Computed values

* cubic AlCuNiTi [F-43m, no. 216], (110) slab, d_slab = 6.2 Å: DFT-r2SCAN density of states within about 0.2 eV of the Fermi level 0.734 states/eV per atom
* In3Al2P5 [C2/m], (110) surface, 14.1 Å film: DFT-PBEsol density of states within about 0.2 eV of the Fermi level 0.383 states/eV per atom
* Sc4IrCoNi2 [R-3m], (11-20) surface, 4.4 Å film: DFT-HSE06 density of states within about 0.2 eV of the Fermi level 0.613 states/eV per atom
* La2O [P4/mmm], (110) surface, 10.2 Å film: DFT-r2SCAN density of states within about 0.2 eV of the Fermi level 0.966 states/eV per atom
* cubic RhRuZrHf [F-43m, no. 216]: HISS+SOC density of states within about 0.2 eV of the Fermi level 0.642 states/eV per atom
* trigonal Ti2NbC3 [P-3m1, no. 164], (10-10) slab, d_slab = 5.3 Å: r2SCAN+SOC density of states within about 0.2 eV of the Fermi level 0.284 states/eV per atom
* hexagonal AlZn4Pt2Si [P-6m2, no. 187], (11-20) slab, d_slab = 4.2 Å: EV93 density of states within about 0.2 eV of the Fermi level 0.445 states/eV per atom
* orthorhombic GaZr2Y [Cmcm, no. 63], (010) slab, d_slab = 10.3 Å: DFT (LDA) density of states within about 0.2 eV of the Fermi level 1.205 states/eV per atom
* monoclinic Ga2V2Nb [C2/m, no. 12], (001) slab, d_slab = 9.7 Å: DFT-HSE06 density of states within about 0.2 eV of the Fermi level 0.309 states/eV per atom, spin polarisation near the Fermi level 2.88 %, largest spin moment on one atom 2.422 μB
* orthorhombic Al3Cu2CoZrSc2 [Amm2, no. 38], (010) slab, d_slab = 5.7 Å: HISS density of states within about 0.2 eV of the Fermi level 0.570 states/eV per atom
* In2Ag3Au4, (001)-oriented slab, ca. 8 Å thick, in the ordered crystal's own setting, outermost Ag sites occupied by Sn: DFT (LDA) density of states within about 0.2 eV of the Fermi level 0.367 states/eV per atom
* tetragonal NiIr3 [P4/mmm, no. 123], (110) slab, d_slab = 7.6 Å: DFT-PBEsol density of states within about 0.2 eV of the Fermi level 1.563 states/eV per atom
* cubic NiRh3 [Pm-3m, no. 221], (111) slab, d_slab = 4.3 Å: DFT-PBEsol (remark: doubtful) density of states within about 0.2 eV of the Fermi level 1.795 states/eV per atom
* tetragonal Al6Cu [I4/mmm, no. 139], (001) slab, d_slab = 13.4 Å: DFT-PBEsol (remark: doubtful: the k-mesh, or the interpolation on it, may be too coarse) density of states within about 0.2 eV of the Fermi level 0.482 states/eV per atom
* hexagonal Sn3PtRu2Mg3 [P-62m, no. 189], (10-10) slab, d_slab = 19.4 Å: r2SCAN+SOC (remark: doubtful) density of states within about 0.2 eV of the Fermi level 0.451 states/eV per atom
* orthorhombic Sn6CuLa2 [Amm2, no. 38], (010) slab, d_slab = 8.9 Å: DFT (LDA) density of states within about 0.2 eV of the Fermi level 0.512 states/eV per atom
* Cu5Pt6Sb, (001)-oriented slab, thickness ≈ 12 Å, indices referred to the ordered cell: HSE12 density of states within about 0.2 eV of the Fermi level 0.253 states/eV per atom
* orthorhombic Al2IrHf [Cmcm, no. 63], (010) slab, d_slab = 9.6 Å: DFT-PBEsol density of states within about 0.2 eV of the Fermi level 0.477 states/eV per atom
* CaMgAu2 [P4/mmm], (110) surface, 7.2 Å film: DFT-HSE06 (remark: doubtful) density of states within about 0.2 eV of the Fermi level 0.524 states/eV per atom
* AuTa4, (001)-oriented slab, ≈11-Å-thick layer, film plane {110} in the underlying cubic frame: mBEEF density of states within about 0.2 eV of the Fermi level 0.839 states/eV per atom
* YHf4Ru5 [P4/mmm]: HISS density of states within about 0.2 eV of the Fermi level 0.174 states/eV per atom
* tetragonal Cu2RhMg3 [P4/mmm, no. 123], (110) slab, d_slab = 6.6 Å: rev-vdW-DF2 (remark: doubtful) density of states within about 0.2 eV of the Fermi level 0.378 states/eV per atom
* hexagonal CrZrGe [P-62m, no. 189], (10-10) slab, d_slab = 5.8 Å: DFT-r2SCAN density of states within about 0.2 eV of the Fermi level 0.512 states/eV per atom, spin polarisation near the Fermi level 15.76 %, largest spin moment on one atom 3.468 μB
* tetragonal Ir4Mg [I4/m, no. 87]: DFT-HSE06 density of states within about 0.2 eV of the Fermi level 0.372 states/eV per atom